Simulation summary

crystal	space group	functional	remark	PtSbAs–PtBiAs mixing energy (P213 endmembers as reference) [meV per atom]
BiPt4Sb3As4	#146	TPSS	doubtful: it includes the strain energy of another functional's geometry	5.876